DFT results

Task: estimate the PET-OMat-S (machine-learned potential) result for tetragonal VRuCoCd (#99).
Answer: elastic constant C44 76.74 GPa, Poisson's ratio (Hill average) 0.315, longitudinal speed of sound in a polycrystal 5.031 km/s, transverse speed of sound in a polycrystal 2.617 km/s and elastic Debye temperature 358.1 K

Task: estimate the PET-MAD-S 1.6 (machine-learned potential) result for rhombohedral BaRa2Sc3Si3H3 (#146).
Answer: elastic constant C44 23.51 GPa, Poisson's ratio (Hill average) 0.299, longitudinal speed of sound in a polycrystal 3.740 km/s, transverse speed of sound in a polycrystal 2.002 km/s and elastic Debye temperature 225.4 K

Q: What does PET-MAD-S 1.6+D3(BJ) (machine-learned potential) give for In4Ga2Se5S (P3m1)?
A: The elastic constant C44 is 9.94 GPa and the Poisson's ratio (Hill average) is 0.266.

Q: What does PET-OMat-S (machine-learned potential) give for trigonal Pt3Ir2Co5 (#156)?
A: The elastic constant C44 is 46.10 GPa, the Poisson's ratio (Hill average) is 0.344, the longitudinal speed of sound in a polycrystal is 4.628 km/s, the transverse speed of sound in a polycrystal is 2.256 km/s and the elastic Debye temperature is 318.1 K.

Task: estimate the PET-OMat-S (machine-learned potential) result for ScTiAg4 (P4/mmm).
Answer: elastic constant C44 55.16 GPa and Poisson's ratio (Hill average) 0.350

Task: estimate the MACE-MPA-0 (machine-learned potential) result for Y3NiZn2Al3 (P-62m).
Answer: elastic constant C44 58.82 GPa, Poisson's ratio (Hill average) 0.241, longitudinal speed of sound in a polycrystal 5.001 km/s, transverse speed of sound in a polycrystal 2.922 km/s and elastic Debye temperature 356.2 K

Q: What does DFT (PBEsol) give for cubic MgY (#221) (on the lattice of MgLa)?
A: The elastic constant C44 is 32.94 GPa, the longitudinal speed of sound in a polycrystal is 4.121 km/s, the transverse speed of sound in a polycrystal is 2.437 km/s and the elastic Debye temperature is 259.0 K.
In the lab, unstrained MgY (Pm-3m) shows a C44 of 39 GPa.

Task: estimate the PET-OMat-S (machine-learned potential) result for trigonal Mg3Cu2Pb2P4 (#164).
Answer: elastic constant C44 19.33 GPa, Poisson's ratio (Hill average) 0.291, longitudinal speed of sound in a polycrystal 3.941 km/s, transverse speed of sound in a polycrystal 2.141 km/s and elastic Debye temperature 261.5 K

Q: What does PET-OMat-S (machine-learned potential) give for Pb3Fe2O4Cl2 (I4/mmm)?
A: The elastic constant C44 is 19.64 GPa, the Poisson's ratio (Hill average) is 0.269, the longitudinal speed of sound in a polycrystal is 3.449 km/s, the transverse speed of sound in a polycrystal is 1.938 km/s and the elastic Debye temperature is 245.3 K.

Task: estimate the PET-OMat-S (machine-learned potential) result for hexagonal Hf4AlC2As (#187).
Answer: elastic constant C44 108.9 GPa, Poisson's ratio (Hill average) 0.234, longitudinal speed of sound in a polycrystal 5.087 km/s, transverse speed of sound in a polycrystal 2.997 km/s and elastic Debye temperature 389.6 K

Q: What does MACE-MPA-0 (machine-learned potential) give for trigonal Sn4Pb (#164) (on the lattice of In4Pb)?
A: The elastic constant C44 is 4.72 GPa, the Poisson's ratio (Hill average) is 0.430, the longitudinal speed of sound in a polycrystal is 2.534 km/s, the transverse speed of sound in a polycrystal is 0.887 km/s and the elastic Debye temperature is 98.32 K.

Task: estimate the SevenNet-l3i5 (machine-learned potential) result for tetragonal NbW6Mo (#123).
Answer: elastic constant C44 75.41 GPa, Poisson's ratio (Hill average) 0.373, longitudinal speed of sound in a polycrystal 4.773 km/s, transverse speed of sound in a polycrystal 2.146 km/s and elastic Debye temperature 283.5 K

Q: What does MACE-MPA-0+D3(BJ) (machine-learned potential) give for rhombohedral CuSiSbS (#160)?
A: The elastic constant C44 is 19.29 GPa, the Poisson's ratio (Hill average) is 0.324, the longitudinal speed of sound in a polycrystal is 4.488 km/s, the transverse speed of sound in a polycrystal is 2.288 km/s and the elastic Debye temperature is 275.4 K.

Q: What does r2SCAN meta-GGA give for antiperovskite Fe3CuN?
A: The elastic constant C44 is 29.52 GPa, the largest spin moment on one atom is 2.614 μB, the Poisson's ratio (Hill average) is 0.385, the longitudinal speed of sound in a polycrystal is 5.870 km/s, the transverse speed of sound in a polycrystal is 2.539 km/s and the elastic Debye temperature is 385.5 K.

Task: estimate the EAM (force field) result for tetragonal Ni8Ag (#139).
Answer: elastic constant C44 94.87 GPa, Poisson's ratio (Hill average) 0.309, longitudinal speed of sound in a polycrystal 5.051 km/s, transverse speed of sound in a polycrystal 2.658 km/s and elastic Debye temperature 389.7 K

Q: What does r2SCAN meta-GGA give for cubic HfPtCuIn (#216)?
A: The elastic constant C44 is 80.19 GPa and the Poisson's ratio (Hill average) is 0.384.